Calculated properties

[r2SCAN] Pd3CdH(110) slab in Pm-3m, No. 221: workfunction = 4.55 eV
[r2SCAN+rVV10] Sb3Te2S in P-3m1, No. 164: formation energy = -0.15 eV atom⁻¹